Within r²SCAN, zinc silicate phase II (temperature: 300) is found to have a largest eigenvalue of κ_lat (r2SCAN, phonon BTE, T = 300 K) of 11.00 W m-1 K-1, a κL (avg., isotopically pure, 300 K, r2SCAN-BTE) of 10.72 W m-1 K-1, a four-phonon contribution to the total scattering rate of heat-carrying phonons at 300 K (BTE, r2SCAN) of 6.7 %, a MFP below which phonons contribute 50% of κ_lat at 300 K (r²SCAN, BTE) of 78.8 nm, a lattice thermal conductivity along the a axis at 300 K from the Boltzmann transport equation with r2SCAN of 10.19 W m-1 K-1 and a κL along b at 300 K (r2SCAN, phonon BTE) of 10.19 W m-1 K-1.